PBE+D3(BJ) gives 2H-WSSe (P6_3mc) an atomic volume of 19 Å^3/atom.